{"compound": "Ir₂ZnAl", "space_group": "P4/mmm, no. 123", "method": "HSE03", "volume [Å³ per atom]": 13}
{"compound": "Ti₆C", "space_group": "P3̄1m, no. 162", "method": "r²SCAN", "remark": "without LO-TO splitting", "highest zone-center phonon frequency [cm⁻¹]": 596}
{"compound": "RbBe2F5", "space_group": "C2", "system": "+1.5% shear strain between [010] and [100]", "method": "HSE06", "calculated band gap [eV]": 9.6}
{"compound": "NaAlAsH", "space_group": "P6₃mc, no. 186", "method": "DD-PBE0", "calculated smallest direct gap [eV]": 3.609}
{"compound": "Lu3GeSe2", "space_group": "Immm", "method": "HSE06", "remark": "without LO-TO splitting", "highest zone-center phonon frequency [cm⁻¹]": 212}
{"compound": "B5N3P2", "space_group": "Cm", "method": "LDA", "density of states within about 0.4 eV of the Fermi level [states/eV per atom]": 0.138}
{"compound": "Y3NbO7", "space_group": "Cmcm", "method": "GGA-PBEsol", "formation energy [eV per atom]": -3.4}
{"compound": "LiCu₂BiS₄", "space_group": "I4̄2m, no. 121", "method": "PET-MAD-S 1.6 (machine-learned potential)", "volume [Å³ per atom]": 21}
{"compound": "In2GaN3", "space_group": "P-3m1", "system": "+1% biaxial strain in the (0001) plane", "method": "HSE06@PBE", "calculated band gap [eV]": 1.2}
{"compound": "L12 TiPd₃", "space_group": "Pm3̄m, no. 221", "system": "uniaxial [111] strain of -1.5%", "method": "HSE06", "calculated band gap [eV]": 0.0}
{"compound": "LiVCoAl", "space_group": "F-43m", "method": "r²SCAN", "highest zone-centre vibration of the computed cell [cm⁻¹]": 544.1}
{"compound": "BaTaNO₂", "space_group": "P4mm, no. 99", "method": "GGA-PBEsol", "mean electron effective mass [electron masses]": 0.46}
{"compound": "Zr2CAs", "space_group": "P63/mmc", "method": "BEEF-vdW", "calculated band gap [eV]": 0.0}
{"compound": "BaSn₂N₂", "space_group": "R3̄m, no. 166", "method": "SevenNet-l3i5+D3(BJ) (machine-learned potential)", "volume [Å³ per atom]": 19}
{"compound": "SnZrI₆", "space_group": "R3̄, no. 148", "method": "GGA-PBEsol", "volume [Å³ per atom]": 39}
{"compound": "SrAuP", "space_group": "P6̄m2, no. 187", "method": "MS-PBEl", "formation energy [eV per atom]": -0.9}
{"compound": "Ca2Ni4B4ON", "space_group": "Cmmm", "method": "PET-OMat-S (machine-learned potential)", "shear modulus (Hill average) [GPa]": 82.80, "Young's modulus (Hill average) [GPa]": 211.9, "Poisson's ratio (Hill average)": 0.280, "longitudinal speed of sound in a polycrystal [km/s]": 7.262, "transverse speed of sound in a polycrystal [km/s]": 4.016, "elastic Debye temperature [K]": 609.1}
{"compound": "CuCOBr", "space_group": "Pmn2₁, no. 31", "method": "rVV10", "calculated smallest direct gap [eV]": 2.586}
{"compound": "Ba2SSe", "space_group": "R-3m", "system": "-0.8% uniaxial strain along [0001]", "method": "HSE06", "volume [Å³ per atom]": 34}
{"compound": "ordered Sn₀.₅Si₀.₅C₂", "space_group": "P1, no. 1", "method": "r²SCAN", "remark": "doubtful: the cells may differ in a second way, such as a distortion that only some of them made, so their differences needn't come from the stated change", "volume [Å³ per atom]": 11}
{"compound": "V2S3", "space_group": "R-3c", "system": "at 4 GPa", "method": "N12", "volume [Å³ per atom]": 14}
{"compound": "IrCuAl₂", "space_group": "Cmme, no. 67", "method": "r²SCAN", "remark": "doubtful", "resistivity at 300 K [μΩ cm]": 25}
{"compound": "WV2S2Se4", "space_group": "Cm", "method": "MS0", "density of states within about 0.2 eV of the Fermi level [states/eV per atom]": 0.204, "spin polarisation near the Fermi level [%]": 4.06, "largest spin moment on one atom [μB]": 1.158}
{"compound": "Ti₃Cu₂", "space_group": "I4/mmm, no. 139", "method": "BLYP", "formation energy [eV per atom]": -0.1}
{"compound": "Ag2In2S3Se", "space_group": "C2", "method": "r²SCAN", "volume [Å³ per atom]": 25}
{"compound": "MgAl2Te4", "space_group": "P4/nbm", "method": "MS2", "remark": "doubtful: it includes the strain energy of another functional's geometry", "formation energy [eV per atom]": -0.5}
{"compound": "TiPtCuAl", "space_group": "F4̄3m, no. 216", "method": "EAM (force field)", "elastic constant C11 [GPa]": 74.41, "elastic constant C12 [GPa]": 113.6, "elastic constant C44 [GPa]": 48.08}
{"compound": "TiVCo₂Bi₂", "space_group": "P4̄m2, no. 115", "method": "r²SCAN", "remark": "doubtful", "lowest optical phonon at the zone centre (negative if imaginary) [cm⁻¹]": 54.16}
{"compound": "NbIrCu4", "space_group": "F-43m", "method": "MACE-MPA-0 (machine-learned potential)", "longitudinal speed of sound in a polycrystal [km/s]": 5.505, "transverse speed of sound in a polycrystal [km/s]": 2.780, "elastic Debye temperature [K]": 396.0}
{"compound": "CaLaCoNi", "space_group": "Amm2", "method": "optB88-vdW", "remark": "doubtful: it includes the strain energy of another functional's geometry", "formation energy [eV per atom]": -0.1}
{"compound": "YZr2Ni2", "space_group": "I4/mmm", "method": "HSE06", "lowest optical phonon at the zone centre (negative if imaginary) [cm⁻¹]": 111.6}
{"compound": "TiV2Mn3", "space_group": "P4/mmm", "system": "on the lattice of TiNb2Mn3", "method": "PBEsol+DMFT", "largest lasting moment of a d shell in the paramagnet [μB]": 0.412, "largest instantaneous moment of a d shell [μB]": 2.104, "mass enhancement of the quasiparticles": 1.470}